Relaxed structures from a DFT study of these cases:
- the reaction Sn* + F* + CH3SH(g) → Sn(SCH3)* + HF(g) at a top Sn atom (originally bonded to 5 O and 1 F) on fluorinated rutile SnO2(110), with 9.3 F per nm²
- the reaction Sn(SCH3)* + 3 F* → Sn vacancy + SnF3(SCH3)(g) at a top Sn atom (originally bonded to 5 O and 1 F) on fluorinated rutile SnO2(110), with 9.3 F per nm²
- the reaction Sn* + 4 F* → Sn vacancy + SnF4(g) at a top Sn atom (originally bonded to 5 O and 1 F) on fluorinated rutile SnO2(110), with 9.3 F per nm²
- the reaction Sn* + 4 F* + CH3SH(g) → Sn vacancy + SnF3(SCH3)(g) + HF(g) at a top Sn atom (originally bonded to 5 O and 1 F) on fluorinated rutile SnO2(110), with 9.3 F per nm²
- a top Sn atom (originally bonded to 5 O and 1 F) carrying 1 SCH3 (the surface has 1 F fewer) on fluorinated rutile SnO2(110), with 9.3 F per nm²

They can include metastable forms and reference structures, such as a clean host or a free molecule. Learned potentials proposed many of the starting structures, and made any amorphous part.

A slab (CF23H3O84SSn48), relaxed in r2SCAN+rVV10 with the first 78 atoms held:
160
Lattice="11.7086 0 0 4.0184 10.9974 0 0 0 35" pbc="T T F"
F 2.622 1.834 6.001
F 5.241 3.667 6.001
F 7.865 5.499 6.001
F 10.487 7.33 6.001
F 13.108 9.16 6
F 4.019 10.996 6
F 7.162 0.92 6.77
F 9.783 2.751 6.77
F 12.404 4.586 6.769
F 3.317 6.419 6.77
F 5.939 8.251 6.77
F 8.559 10.085 6.769
Sn 11.705 0.003 7.896
Sn 2.618 1.837 7.897
Sn 5.239 3.67 7.898
Sn 7.86 5.502 7.898
Sn 10.481 7.336 7.897
Sn 13.102 9.168 7.897
O 9.626 0.187 8.003
O 4.697 1.655 8.011
O 12.247 2.02 8.004
O 7.318 3.487 8.01
O 3.159 3.853 8.006
O 9.939 5.321 8.011
O 5.781 5.686 8.006
O 12.56 7.154 8.012
O 8.402 7.519 8.005
O 3.473 8.987 8.01
O 11.023 9.352 8.005
O 6.094 10.82 8.011
Sn 5.851 0.004 8.1
Sn 8.472 1.837 8.101
Sn 11.093 3.67 8.098
Sn 13.714 5.503 8.1
Sn 4.627 7.336 8.1
Sn 7.248 9.169 8.099
O 7.161 0.921 9.353
O 9.782 2.755 9.352
O 12.402 4.587 9.352
O 3.316 6.42 9.352
O 5.937 8.254 9.352
O 8.558 10.087 9.352
O 11.704 0.006 9.982
O 2.617 1.838 9.983
O 5.239 3.671 9.983
O 7.86 5.503 9.983
O 10.481 7.336 9.983
O 13.102 9.17 9.983
Sn 1.308 0.92 11.277
Sn 3.929 2.753 11.277
Sn 6.55 4.586 11.278
Sn 9.171 6.419 11.278
Sn 11.792 8.252 11.277
Sn 14.413 10.085 11.277
O 9.217 0.772 11.363
Sn 7.162 0.921 11.416
O 5.106 1.071 11.364
O 11.839 2.604 11.364
Sn 9.783 2.753 11.415
O 7.727 2.903 11.363
O 2.751 4.437 11.364
Sn 12.404 4.586 11.414
O 10.348 4.736 11.364
O 5.373 6.27 11.362
Sn 3.317 6.42 11.415
O 12.969 6.569 11.362
O 7.994 8.103 11.363
Sn 5.938 8.252 11.415
O 3.882 8.402 11.363
O 10.614 9.936 11.362
Sn 8.559 10.085 11.415
O 6.503 10.235 11.362
O 11.706 0.004 12.594
O 2.618 1.837 12.595
O 5.239 3.671 12.595
O 7.86 5.504 12.595
O 10.482 7.336 12.595
O 13.102 9.169 12.594
O 7.161 0.923 13.467
O 9.773 2.75 13.46
O 12.402 4.589 13.454
O 3.315 6.422 13.456
O 5.934 8.253 13.453
O 8.566 10.093 13.458
Sn 11.706 0.006 14.627
Sn 2.617 1.839 14.628
Sn 5.238 3.672 14.63
Sn 7.86 5.503 14.63
Sn 10.479 7.338 14.628
Sn 13.102 9.171 14.628
O 9.65 0.153 14.694
O 4.673 1.69 14.698
O 12.269 1.988 14.681
O 7.293 3.521 14.699
O 3.182 3.821 14.686
O 9.916 5.355 14.69
O 5.804 5.654 14.686
O 12.535 7.188 14.694
O 8.424 7.485 14.681
O 3.449 9.021 14.693
O 11.047 9.32 14.693
O 6.072 10.853 14.687
Sn 5.858 0.012 14.791
Sn 8.465 1.832 14.795
Sn 11.09 3.669 14.764
Sn 13.713 5.504 14.77
Sn 4.627 7.337 14.771
Sn 7.25 9.17 14.76
O 7.166 0.913 16.115
O 9.787 2.756 16.071
O 12.401 4.586 16.066
O 3.316 6.419 16.068
O 5.942 8.252 16.066
O 8.562 10.071 16.064
O 11.71 0.011 16.691
O 2.605 1.846 16.691
O 5.234 3.681 16.695
O 7.857 5.517 16.695
O 10.471 7.343 16.695
O 13.097 9.176 16.694
Sn 1.305 0.927 17.946
Sn 3.922 2.757 17.936
Sn 6.548 4.595 17.938
Sn 9.168 6.423 17.949
Sn 11.791 8.248 17.933
Sn 14.419 10.089 17.93
O 5.056 1.098 18.013
O 11.863 2.577 18.049
O 10.325 4.777 18.044
O 12.945 6.604 18.04
O 3.856 8.437 18.039
O 6.472 10.27 18.04
O 9.257 0.742 18.064
Sn 9.786 2.761 18.148
O 7.711 2.956 18.058
O 2.773 4.408 18.053
Sn 12.402 4.589 18.148
O 5.392 6.242 18.054
Sn 3.314 6.422 18.149
O 8.013 8.074 18.061
Sn 5.933 8.255 18.148
O 10.629 9.888 18.1
Sn 8.543 10.09 18.133
Sn 7.157 0.921 18.246
F 0.001 0 19.278
F 2.614 1.842 19.279
F 5.239 3.671 19.273
F 7.855 5.514 19.282
F 10.487 7.333 19.284
F 13.109 9.167 19.273
F 12.405 4.606 20.049
F 5.923 8.267 20.05
F 8.526 10.101 20.044
F 9.829 2.783 20.051
F 3.302 6.44 20.05
S 7.065 1.204 20.65
H 10.587 9.839 20.915
H 12.287 10.226 21.369
C 11.251 10.556 21.389
H 10.933 10.687 22.423

A slab (CF23H3O84SSn48), relaxed in r2SCAN+rVV10 with the first 78 atoms held:
160
Lattice="11.7086 0 0 4.0184 10.9974 0 0 0 35" pbc="T T F"
F 2.622 1.834 6.001
F 5.241 3.667 6.001
F 7.865 5.499 6.001
F 10.487 7.33 6.001
F 13.108 9.16 6
F 4.019 10.996 6
F 7.162 0.92 6.77
F 9.783 2.751 6.77
F 12.404 4.586 6.769
F 3.317 6.419 6.77
F 5.939 8.251 6.77
F 8.559 10.085 6.769
Sn 11.705 0.003 7.896
Sn 2.618 1.837 7.897
Sn 5.239 3.67 7.898
Sn 7.86 5.502 7.898
Sn 10.481 7.336 7.897
Sn 13.102 9.168 7.897
O 9.626 0.187 8.003
O 4.697 1.655 8.011
O 12.247 2.02 8.004
O 7.318 3.487 8.01
O 3.159 3.853 8.006
O 9.939 5.321 8.011
O 5.781 5.686 8.006
O 12.56 7.154 8.012
O 8.402 7.519 8.005
O 3.473 8.987 8.01
O 11.023 9.352 8.005
O 6.094 10.82 8.011
Sn 5.851 0.004 8.1
Sn 8.472 1.837 8.101
Sn 11.093 3.67 8.098
Sn 13.714 5.503 8.1
Sn 4.627 7.336 8.1
Sn 7.248 9.169 8.099
O 7.161 0.921 9.353
O 9.782 2.755 9.352
O 12.402 4.587 9.352
O 3.316 6.42 9.352
O 5.937 8.254 9.352
O 8.558 10.087 9.352
O 11.704 0.006 9.982
O 2.617 1.838 9.983
O 5.239 3.671 9.983
O 7.86 5.503 9.983
O 10.481 7.336 9.983
O 13.102 9.17 9.983
Sn 1.308 0.92 11.277
Sn 3.929 2.753 11.277
Sn 6.55 4.586 11.278
Sn 9.171 6.419 11.278
Sn 11.792 8.252 11.277
Sn 14.413 10.085 11.277
O 9.217 0.772 11.363
Sn 7.162 0.921 11.416
O 5.106 1.071 11.364
O 11.839 2.604 11.364
Sn 9.783 2.753 11.415
O 7.727 2.903 11.363
O 2.751 4.437 11.364
Sn 12.404 4.586 11.414
O 10.348 4.736 11.364
O 5.373 6.27 11.362
Sn 3.317 6.42 11.415
O 12.969 6.569 11.362
O 7.994 8.103 11.363
Sn 5.938 8.252 11.415
O 3.882 8.402 11.363
O 10.614 9.936 11.362
Sn 8.559 10.085 11.415
O 6.503 10.235 11.362
O 11.706 0.004 12.594
O 2.618 1.837 12.595
O 5.239 3.671 12.595
O 7.86 5.504 12.595
O 10.482 7.336 12.595
O 13.102 9.169 12.594
O 7.162 0.922 13.467
O 9.774 2.75 13.46
O 12.403 4.589 13.454
O 3.315 6.422 13.456
O 5.935 8.253 13.453
O 8.566 10.092 13.458
Sn 11.706 0.006 14.627
Sn 2.617 1.838 14.628
Sn 5.239 3.671 14.63
Sn 7.861 5.502 14.629
Sn 10.479 7.338 14.628
Sn 13.102 9.17 14.628
O 9.65 0.153 14.694
O 4.674 1.689 14.697
O 12.27 1.988 14.682
O 7.293 3.521 14.699
O 3.183 3.821 14.687
O 9.916 5.355 14.689
O 5.804 5.654 14.687
O 12.536 7.188 14.692
O 8.425 7.485 14.682
O 3.45 9.02 14.692
O 11.047 9.319 14.694
O 6.072 10.853 14.686
Sn 5.859 0.012 14.791
Sn 8.465 1.832 14.796
Sn 11.09 3.669 14.765
Sn 13.713 5.503 14.77
Sn 4.627 7.336 14.771
Sn 7.25 9.17 14.759
O 7.165 0.914 16.117
O 9.786 2.756 16.072
O 12.402 4.586 16.066
O 3.316 6.419 16.068
O 5.941 8.253 16.065
O 8.562 10.073 16.064
O 0.003 0.01 16.69
O 2.607 1.845 16.692
O 5.235 3.678 16.695
O 7.859 5.514 16.694
O 10.472 7.342 16.695
O 13.097 9.174 16.694
Sn 1.306 0.926 17.946
Sn 3.923 2.757 17.937
Sn 6.548 4.595 17.938
Sn 9.168 6.422 17.948
Sn 11.791 8.247 17.933
Sn 14.42 10.088 17.928
O 5.057 1.097 18.02
O 11.863 2.576 18.047
O 10.325 4.776 18.045
O 12.945 6.603 18.042
O 3.857 8.436 18.04
O 6.472 10.269 18.042
O 9.257 0.74 18.064
Sn 9.786 2.76 18.148
O 7.711 2.955 18.061
O 2.773 4.408 18.05
Sn 12.403 4.588 18.148
O 5.392 6.241 18.05
Sn 3.315 6.421 18.149
O 8.014 8.073 18.056
Sn 5.934 8.254 18.147
O 10.629 9.888 18.101
Sn 8.544 10.088 18.132
Sn 7.158 0.92 18.249
F 0.001 0 19.277
F 2.613 1.842 19.28
F 5.237 3.676 19.272
F 7.855 5.516 19.281
F 10.485 7.334 19.284
F 13.111 9.164 19.272
F 12.407 4.602 20.049
F 3.307 6.438 20.05
F 5.933 8.26 20.049
F 8.523 10.091 20.043
F 9.831 2.781 20.051
S 7.073 1.198 20.656
H 10.525 9.857 20.977
H 12.27 10.175 21.295
C 11.254 10.547 21.394
H 11.029 10.697 22.449
